Computed values

rVV10 gives an indium substitutional on zirconium in trigonal PtSn2Zr2S10 (space group P-3m1) (1 of 6 replaced) a substitution energy of 4.34 eV.
GAM gives the (110) facet of cubic Ni2ZrSc (space group Fm-3m) (8.9 Å thin film) a specific surface energy of 1.67 J m⁻².
r²SCAN+rVV10 gives the (100) facet of orthorhombic aluminum orthoarsenate (AlAsO4) (space group Cmmm) (15.0 Å thin film) a calculated band-gap energy of 0.00 eV.
TPSS predicts that monoclinic Mo3TeSSe4 (space group Cm) (remark: doubtful) has an electron band mass of 0.63 mₑ.
HSE06 gives the (110) facet of tetragonal CuTiHf (space group I4mm) (10.7 Å thin film) a mean density of states in a window of roughly ±0.2 eV centred on E_F of 0.753 states/eV per atom.
LDA gives the (100) facet of tetragonal ZnAu2MgBa (space group I-4m2) (4.3 Å thin film) a calculated band-gap energy of 0.00 eV.
LDA predicts that cubic Nb3Ti (space group Fm-3m) has a mean density of states in a window of roughly ±0.4 eV centred on E_F of 1.667 states/eV per atom.
r²SCAN gives the (100) facet of orthorhombic Pd2V (space group Immm) (9.4 Å thin film) (remark: doubtful: it includes the strain energy of another functional's geometry) a specific surface energy of 2.15 J m⁻².
HISS predicts that the (001) facet of cubic CoAsTe (space group P213) (11.8 Å thin film) has an electron affinity χ of 4.32 eV.
r²SCAN+rVV10 gives a neutral W interstitial in W3MoS7Se (space group Pm) (24-atom cell) (remark: doubtful: the cells may differ in a second way, such as a distortion that only some of them made, so their differences needn't come from the stated change) a maximum host-atom displacement of 1.079 Å.
HSE06 predicts that a sheet of GeI2 (space group R-3m) (3 layers) has an ionization energy of 6.20 eV.
r²SCAN+rVV10 gives a cobalt substitutional on germanium in orthorhombic copper metagermanate (1 of 6 replaced) (remark: not the ground state; doubtful: the moment doesn't fit the electron count, so bands are partly filled on this k-mesh) a net spin magnetic moment per cell of 9.286 μ_B and a largest atomic spin magnetic moment of 2.862 μ_B.